First-principles data

Task: estimate the r²SCAN result for ZrPt2 (Immm) (on the lattice of NbPt2).
Answer: lowest optical phonon frequency at Γ (imaginary shown as negative) 101.7 cm-1

Q: What does HSE06 give for rhombohedral Sc<sub>4</sub>Ba<sub>3</sub>O<sub>9</sub> (R-3m, no. 166)?
A: The calculated energy band gap is 5.0 eV.

Task: estimate the MS1 result for monoclinic GaIn<sub>3</sub>Y<sub>4</sub>Se<sub>2</sub> (Pm, no. 6) (remark: doubtful: it includes the strain energy of another functional's geometry).
Answer: ΔH<sub>mix</sub> relative to Y<sub>2</sub>Ga<sub>2</sub>Se (R-3m) and Y<sub>2</sub>In<sub>2</sub>Se (R-3m) 8.499 meV per atom

Task: estimate the r²SCAN result for cubic InLaF<sub>6</sub> (Fm-3m, no. 225) (remark: doubtful).
Answer: harmonic average of the effective mass of holes over crystal directions 1.431 mₑ

Q: What does r²SCAN+D3(BJ) give for MgVI4 (P2/m)?
A: The largest atomic spin magnetic moment is 2.794 μB.

Q: What does r²SCAN give for Na2Li2TiO4 (C2/m) (on the lattice of Na2Li2HfO4)?
A: The lowest optical phonon frequency at Γ (imaginary shown as negative) is -237.3 cm-1, the average electronic part of the relative permittivity is 3.423 and the directionally averaged long-wavelength refractive index is 1.850.

Task: estimate the PBEsol result for RbTaSCl4 (C2) (-1% biaxial strain in the (010) plane).
Answer: ΔE vs. the undeformed cell 0.324 meV per atom and average in-plane stress (σ<sub>xx</sub> + σ<sub>yy</sub>)/2 (tensile > 0) -0.191 GPa

Q: What does LDA give for CsZnInBr6 (P312) (remark: doubtful: it includes the strain energy of another functional's geometry)?
A: The ΔE<sub>f</sub> is -1.3 eV/atom.

Q: What does r²SCAN give for tetragonal KCs<sub>2</sub>OBr (P4/mmm, no. 123) (fixed Cs<sub>2</sub>KOI cell)?
A: The calculated energy band gap is 0.7 eV.

Task: estimate the PET-OMat-S+D3(BJ) (machine-learned potential) result for kesterite-type SnZnCu<sub>2</sub>S<sub>4</sub> (uniaxial strain ∥ [001]: -4.5%).
Answer: ΔE vs. the undeformed cell 5.053 meV per atom and σ (uniaxial, tension positive) -1.709 GPa

Q: What does HSEsol give for cubic AlZnRh<sub>2</sub> (Fm-3m, no. 225)?
A: The atomic volume is 13 A^3/atom.

Q: What does PET-MAD-S 1.6 (machine-learned potential) give for HfTi2Ga (Pmmm)?
A: The ΔE<sub>f</sub> is -0.2 eV/atom.